Formula & System & Functional & Remark & Result \\
\hline
rock-salt MgO with 6 Be for Mg in 16 formula units & one quasi-random cell, stress-free, space group P1, pseudocubic axes a ≤ b ≤ c & PBEsol on r²SCAN+rVV10 geometries & not checked against measurements; the rock-salt cell is probably only metastable; the rock-salt cell is far from its ideal form & average Born effective charge of O along the a axis -1.87 e; mean Born effective charge Z*_bb of O -1.92 e; mean O Born charge Z* parallel to the c axis -1.86 e \\
rock-salt MgO with 4 Be for Mg in 16 formula units & one quasi-random cell, (111) film at 0% biaxial strain, space group P1, pseudocubic axes a ≤ b ≤ c & PBEsol on r²SCAN+rVV10 geometries & not checked against measurements; for one orientation of the dopants & average Born effective charge of O along the a axis -1.94 e; mean Born effective charge Z*_bb of O -1.95 e; mean O Born charge Z* parallel to the c axis -1.94 e \\
superlattice of alternating (110) layers of perovskite SrTiO3 and CaHfO3 & 1 and 1 cation planes in turn, stress-free, space group Ccc2, pseudocubic axes a ≤ b & PBEsol on r²SCAN+rVV10 geometries & not checked against measurements & average Born effective charge of O along the a axis -2.81 e; mean Born effective charge Z*_bb of O -2.81 e; mean O Born charge Z* parallel to the c axis -2.62 e \\
SrTiO3 (perovskite) & (001) film clamped to the lattice of BaSnO3, space group Ima2, pseudocubic axes a ≤ b & PBEsol on r²SCAN+rVV10 geometries & not checked against measurements & average Born effective charge of O along the a axis -2.56 e; mean Born effective charge Z*_bb of O -2.56 e; mean O Born charge Z* parallel to the c axis -2.97 e \\
anatase TiO2 supercell of 8 formula units with 2 Ti replaced by Al and 2 Li added interstitially & lowest-energy configuration in the search, zero-stress geometry, symmetry P-4m2, a ≤ b along the parent anatase axes & PBEsol on r²SCAN+rVV10 geometries & not checked against measurements & average Born effective charge of O along the a axis -2.97 e; mean Born effective charge Z*_bb of O -2.97 e; mean O Born charge Z* parallel to the c axis -2.48 e; average Born effective charge of Li along the a axis 1.06 e; mean Born effective charge Z*_bb of Li 1.06 e; mean Li Born charge Z* parallel to the c axis 1.24 e \\
Ruddlesden–Popper (RP) compound Sr3Ti2O7 & (001) film at -2% biaxial strain, space group Ccce, the ideal Ruddlesden-Popper cell's axes a ≤ b & PBEsol on r²SCAN+rVV10 geometries & not checked against measurements & average Born effective charge of O along the a axis -3.13 e; mean Born effective charge Z*_bb of O -3.13 e; mean O Born charge Z* parallel to the c axis -2.74 e \\
zinc-doped anatase TiO2 (8 f.u. cell, 1 Ti → Zn, 1 additional Zn inserted interstitially) & stress-free P1 structure, lowest-energy arrangement identified, parent anatase axes, a ≤ b & PBEsol on r²SCAN+rVV10 geometries & not checked against measurements & average Born effective charge of O along the a axis -3.00 e; mean Born effective charge Z*_bb of O -2.86 e; mean O Born charge Z* parallel to the c axis -2.70 e \\
anatase TiO2 supercell of 8 formula units with 1 Ti replaced by Mg and 2 H added interstitially & stress-free P1 structure, lowest-energy arrangement identified, parent anatase axes, a ≤ b & PBEsol on r²SCAN+rVV10 geometries & not checked against measurements & average Born effective charge of O along the a axis -3.00 e; mean Born effective charge Z*_bb of O -2.99 e; mean O Born charge Z* parallel to the c axis -2.45 e; average Born effective charge of H along the a axis 0.81 e; mean Born effective charge Z*_bb of H 0.79 e; mean H Born charge Z* parallel to the c axis 0.42 e \\
rutile-structured TiO2 with Sc-for-Ti and F-for-O substitutions (1 and 1, respectively, per 16-f.u. supercell) & minimum-energy configuration among those examined, no residual stress, sp. gr. Cm, rutile parent-cell axes (a ≤ b) & PBEsol on r²SCAN+rVV10 geometries & not checked against measurements & average Born effective charge of O along the a axis -3.03 e; mean Born effective charge Z*_bb of O -3.03 e; mean O Born charge Z* parallel to the c axis -3.70 e; average Born effective charge of F along the a axis -1.72 e; mean Born effective charge Z*_bb of F -1.72 e; mean F Born charge Z* parallel to the c axis -1.85 e \\
Ruddlesden-Popper Sr3Ti2O7 in which La occupies 1 of the Sr sites and Al occupies 1 of the Ti sites in each 2-formula-unit cell & lowest arrangement found, stress-free, space group Amm2, the ideal Ruddlesden-Popper cell's axes a ≤ b & PBEsol on r²SCAN+rVV10 geometries & not checked against measurements & average Born effective charge of O along the a axis -2.83 e; mean Born effective charge Z*_bb of O -2.83 e; mean O Born charge Z* parallel to the c axis -2.72 e \\
a (001) superlattice of rutile TiO2 and HfO2 & 3 and 3 cation planes in turn, stress-free, space group Pm, the ideal rutile cell's axes a ≤ b & PBEsol on r²SCAN+rVV10 geometries & not checked against measurements; functionals give different space groups & average Born effective charge of O along the a axis -2.86 e; mean Born effective charge Z*_bb of O -2.82 e; mean O Born charge Z* parallel to the c axis -3.38 e \\
anatase polymorph of TiO2 with 2 O-site vacancies and substitution of 4 Ti by Sc per 8 formula units & lowest-energy configuration in the search, zero-stress geometry, symmetry C2/m, a ≤ b along the parent anatase axes & PBEsol on r²SCAN+rVV10 geometries & not checked against measurements; the anatase cell is partly reconstructed & average Born effective charge of O along the a axis -2.41 e; mean Born effective charge Z*_bb of O -2.54 e; mean O Born charge Z* parallel to the c axis -2.70 e \\
(110) SrO/BaO superlattice in the rock-salt structure & repeat unit of 1 then 1 cation planes, zero applied stress, space group P4mm, axes a ≤ b of the pseudocubic cell & PBEsol on r²SCAN+rVV10 geometries & not checked against measurements & average Born effective charge of O along the a axis -2.61 e; mean Born effective charge Z*_bb of O -2.61 e; mean O Born charge Z* parallel to the c axis -2.59 e \\
BaTiO3 (perovskite, 8 f.u.) with 1 N-for-O and 1 F-for-O substitutions & zero-stress geometry with Cm symmetry, lowest-energy atomic arrangement found, axes chosen so that a_pc ≤ b_pc ≤ c_pc & PBEsol on r²SCAN+rVV10 geometries & not checked against measurements & average Born effective charge of O along the a axis -3.22 e; mean Born effective charge Z*_bb of O -3.22 e; mean O Born charge Z* parallel to the c axis -2.66 e; average Born effective charge of N along the a axis -1.98 e; mean Born effective charge Z*_bb of N -1.98 e; mean N Born charge Z* parallel to the c axis -6.09 e \\
SrTiO3 (perovskite, 4 f.u.) with 1 Zn-for-Ti and 2 Nb-for-Ti substitutions & minimum-energy configuration among those sampled, fully optimized, P1 symmetry, a ≤ b ≤ c in pseudocubic notation & PBEsol on r²SCAN+rVV10 geometries & not checked against measurements & average Born effective charge of O along the a axis -2.82 e; mean Born effective charge Z*_bb of O -2.81 e; mean O Born charge Z* parallel to the c axis -2.80 e \\
Ruddlesden–Popper (RP) compound Ba2HfO4 & epitaxial (001) film at +2% misfit strain, I4/mmm symmetry, axes referred to the undistorted Ruddlesden-Popper cell, a ≤ b & PBEsol on r²SCAN+rVV10 geometries & not checked against measurements; functionals give different space groups & average Born effective charge of O along the a axis -2.66 e; mean Born effective charge Z*_bb of O -2.66 e; mean O Born charge Z* parallel to the c axis -2.81 e \\
rutile-phase TiO2 containing 2 Al in place of Ti and 1 vacant O site per 16 formula units & lowest arrangement found, (001) film at 0% biaxial strain, space group Fmm2, the ideal rutile cell's axes a ≤ b & PBEsol on r²SCAN+rVV10 geometries & not checked against measurements & average Born effective charge of O along the a axis -2.73 e; mean Born effective charge Z*_bb of O -2.73 e; mean O Born charge Z* parallel to the c axis -3.44 e \\
anatase TiO2 with 1 La for Ti and 1 interstitial Li in 8 formula units & lowest arrangement found, stress-free, space group P1, the ideal anatase cell's axes a ≤ b & PBEsol on r²SCAN+rVV10 geometries & not checked against measurements & average Born effective charge of O along the a axis -2.93 e; mean Born effective charge Z*_bb of O -2.93 e; mean O Born charge Z* parallel to the c axis -2.68 e; average Born effective charge of Li along the a axis 0.80 e; mean Born effective charge Z*_bb of Li 0.87 e; mean Li Born charge Z* parallel to the c axis 0.86 e \\
SrHfO3 (perovskite, 8 f.u.) with 1 Y-for-Hf and 1 Nb-for-Hf substitutions & most stable configuration found, fully relaxed, P-1 symmetry, pseudocubic a ≤ b ≤ c & PBEsol on r²SCAN+rVV10 geometries & not checked against measurements & average Born effective charge of O along the a axis -2.74 e; mean Born effective charge Z*_bb of O -2.77 e; mean O Born charge Z* parallel to the c axis -2.73 e \\
rutile-structured TiO2 with 1 strontium substituted for titanium and 2 interstitially incorporated hydrogen per 16 formula units & energetically most favorable arrangement found, stress-free (P1), referred to the ideal rutile cell with a ≤ b & PBEsol on r²SCAN+rVV10 geometries & not checked against measurements; the rutile cell can't hold a distortion that may lower it & average Born effective charge of O along the a axis -2.86 e; mean Born effective charge Z*_bb of O -2.87 e; mean O Born charge Z* parallel to the c axis -3.40 e; average Born effective charge of H along the a axis 0.84 e; mean Born effective charge Z*_bb of H 0.52 e; mean H Born charge Z* parallel to the c axis 0.40 e \\
SrTiO3 (perovskite) & (111) film at +2% biaxial strain, space group Cc, pseudocubic axes a ≤ b ≤ c & PBEsol on r²SCAN+rVV10 geometries & not checked against measurements; functionals give different space groups & average Born effective charge of O along the a axis -3.03 e; mean Born effective charge Z*_bb of O -3.08 e; mean O Born charge Z* parallel to the c axis -3.09 e \\
CaTiO3 (perovskite) & (111) film at 0% biaxial strain, space group Pnma, pseudocubic axes a ≤ b ≤ c & PBEsol on r²SCAN+rVV10 geometries & not checked against measurements; its symmetry isn't settled & average Born effective charge of O along the a axis -3.15 e; mean Born effective charge Z*_bb of O -3.14 e; mean O Born charge Z* parallel to the c axis -3.14 e \\
rutile-phase TiO2 containing 1 Zn in place of Ti and 1 vacant O site per 12 formula units & most favorable arrangement found, cell and ions relaxed, space group Pm, axes referred to ideal rutile, a ≤ b & PBEsol on r²SCAN+rVV10 geometries & not checked against measurements & average Born effective charge of O along the a axis -2.88 e; mean Born effective charge Z*_bb of O -2.88 e; mean O Born charge Z* parallel to the c axis -3.43 e \\
rutile TiO2 with 2 Al for Ti and 1 O vacancy in 8 formula units & lowest arrangement found, (110) film strained 50% of the way to the lattice of RuO2, space group Cm, the ideal rutile cell's axes a ≤ b & PBEsol on r²SCAN+rVV10 geometries & not checked against measurements & average Born effective charge of O along the a axis -2.56 e; mean Born effective charge Z*_bb of O -2.56 e; mean O Born charge Z* parallel to the c axis -2.99 e \\